First-principles data

| compound | symmetry | system | method | remark | surface formation energy [J/m²] | experiment |
|---|---|---|---|---|---|---|
| GaAlP2 | P3m1 | (11-20) surface, 9.6 Å film | DFT (PBEsol) | doubtful: it includes the strain energy of another functional's geometry | 0.86 | - |
| alpha2-Ti<sub>3</sub>Al (0001) surface | - | 11.5 Å film | DFT (PBEsol) | - | 2.20 | - |
| orthorhombic FeNiB (110) surface | Fmmm | 3.6 Å film | DFT (PBEsol) | - | 2.73 | - |
| galena (PbS) | Fm-3m | (001) surface, 14.7 Å film | DFT (PBEsol) | - | 0.26 | - |
| chalcopyrite CuInSe2 | I-42d | (110) surface, 6.2 Å film | PBEsol+D3(BJ) | doubtful: it includes the strain energy of another functional's geometry | 0.62 | - |
| orthorhombic NbMo (100) surface | Cmmm | 11.3 Å film | SevenNet-l3i5 (machine-learned potential) | - | 2.52 | - |
| rock-salt TiN | Fm-3m | (001) surface, 8.5 Å film | PET-OMAD-S (machine-learned potential) | - | 1.36 | - |
| diaspore (HAlO<sub>2</sub>) | - | (110) face, 5.5 Å film | DFT (PBEsol) | doubtful: it includes the strain energy of another functional's geometry | 1.43 | HAlO2 (boehmite, Cmcm): mean surface energy = 0.5 J/m² (surface enthalpy) |
| cubic BN (110) surface | F-43m | 3.8 Å film | RPBE | doubtful: it includes the strain energy of another functional's geometry | 3.08 | - |
| Ti3NbN4 | P4/mmm | (110) surface, 6.5 Å film | MACE-MPA-0 (machine-learned potential) | - | 1.19 | - |
| rhombohedral Bi (0001) surface | - | 15.3 Å film | PET-MAD-S 1.6 (machine-learned potential) | - | 0.17 | Bi (phase not stated): mean surface energy = 0.521 J/m² (512 K, in vacuum or argon) |
| CaMgGe2Si2 | R3m | (11-20) surface, 5.8 Å film | DFT (PBEsol) | - | 0.87 | - |